DFT results

We ran RPBE-D3(0) on r²SCAN+rVV10 geometries on one F atom on free-standing graphene with a six-atom hole (one ring) whose 6 rim atoms each carry one H (remark: r2SCAN+rVV10 missed the one such barrier measured; the top is no saddle, but the path's highest minimum; partly strain, at r2SCAN+rVV10's lattice constant) and found that its energy relative to an adatom on the pristine sheet (at the transition state for passing through) is -1.17 eV.
We ran rev-vdW-DF2 on r²SCAN+rVV10 geometries on one Mn atom on free-standing monolayer 1T-SnS2 with two S vacancies, one in each face and as close as they can be (remark: the same calculation in r2SCAN+rVV10 missed its lab check; a lower state that displaces an atom of the sheet isn't counted) and found that its energy relative to an adatom on the pristine sheet (at its deepest site) is -0.40 eV.